LaSnSbO6 (space group No. 149) / PBEsol, on the structure from HSE06 / electronic dielectric constant calculated with PBEsol: 3.99
Cs2SbF7 (space group No. 225) / PBEsol, on the structure from r2SCAN / electronic dielectric constant calculated with PBEsol: 3.13
lithium metavanadate (space group No. 12) / PBEsol, on the structure from r2SCAN+rVV10 / electronic dielectric constant calculated with PBEsol: 4.62
PdSiSe (space group No. 198) / PBEsol, on the structure from r2SCAN+rVV10 / electronic dielectric constant calculated with PBEsol: 28.98